Calculated properties

| Crystal | System | Method | Remark | Average formation energy per adsorbate at a coverage of 12.0 nm⁻², relative to gas-phase Cl2 [eV] |
|---|---|---|---|---|
| layer of atomically adsorbed chlorine on the (110) face of tetragonal MoSi2 terminated by molybdenum and silicon | surface cell area 1.25 nm² | RPBE//rev-vdW-DF2 | not checked against measurements; the surface itself rearranges | -0.87 |